Calculations on AuMgCuZn [#216] (on the lattice of AuAgCuZn) with PBEsol yield a mean density of states in a window of roughly ±0.2 eV centred on EF of 0.258 states/eV per atom, a mean carrier speed at the Fermi energy of 12.67 10⁵ m/s, an isotropically averaged Drude plasma energy of 8.676 eV and a ⟨ρλ⟩ (orientational average) of 8.365 10⁻¹⁶ Ω m².